DFT results

WMoO6 in Amm2
functional: PBEsol
E_f: -2.09 eV/atom

Zr3Nb3Ga2 in #25
functional: WC
calculated bandgap: 0.00 eV